Calculated properties

Q: What does HSE06 hybrid DFT give for PdSeI2 (P-1)?
A: The theoretical smallest direct gap is 0.985 eV.